Calculated properties

formula; functional; remark; dissociation energy at 0 K [eV]
gas-phase dissociation ZnMe2(NH3)⁺ → ZnMe2 + NH3⁺; ωB97M-V//ωB97X-D3(BJ); not checked against measurements; 2.63
gas-phase dissociation LaMe3⁺ → LaMe2⁺ + CH3; ωB97M-V//ωB97X-D3(BJ); not checked against measurements; 0.61
gas-phase reaction AlH2(SiH3)⁻ → AlH2⁻ + SiH3; ωB97M-V//ωB97X-D3(BJ); not checked against measurements; 2.63
gas-phase dissociation AsH2(NMe2)⁻ → AsH2 + NMe2⁻; ωB97M-V//ωB97X-D3(BJ); "not checked against measurements; the ion is at best metastable"; 1.03
dissociation of gaseous InHI2⁺ into InI2 and H⁺; ωB97M-V//ωB97X-D3(BJ); not checked against measurements; 7.09
gas-phase dissociation ZrF4(NMe3)⁻ → ZrF3(NMe3)⁻ + F; ωB97M-V//ωB97X-D3(BJ); "not checked against measurements; the ion is at best metastable; a dipole-bound anion wouldn't show in this basis"; 6.31
the gas-phase dissociation GaMeF⁺ → GaMe + F⁺; ωB97M-V//ωB97X-D3(BJ); not checked against measurements; 14.14
gas-phase reaction Hf(GeH3)Cl3⁻ → Hf(GeH3)Cl2⁻ + Cl; ωB97M-V//ωB97X-D3(BJ); "not checked against measurements; a ground state's spin is unsure; spin-contaminated"; 5.42